Computed values

At the r2SCAN with a full core hole level, an O atom (neighbours Ga at 1.86 Å (which has 4 O), Ga at 1.87 Å (4 O), In at 2.23 Å (5 O)) in low-density amorphous structure of InGaZnO4 at 5.24 grams per cubic centimetre (pristine, quenched model 3, 1 eV broadening, energies calibrated against the measured ZnO peak) (remark: not checked against measurements; a learned potential made the glass) shows an O K-edge σ_abs at peak 1 of 2 of 1.13 Mb and a maximum cross-section σ_max of O K-edge absorption peak 2 of 2 of 1.22 Mb.